Simulation summary

1. BIn3O3 (P63/m, No. 176): DFT-PBEsol formation energy -1.36 eV per atom
2. ordered Sn0.125Ge0.875 (I-42m, No. 121): r2SCAN+SOC (remark: doubtful: it includes the strain energy of another functional's geometry) formation energy 0.02 eV per atom
3. NaPTe2Zr2 (R-3m, No. 166): TPSS (remark: doubtful: it includes the strain energy of another functional's geometry) formation energy -1.21 eV per atom
4. CsLaSTe (R3m, No. 160): PET-MAD-S 1.6 (machine-learned potential) formation energy -2.01 eV per atom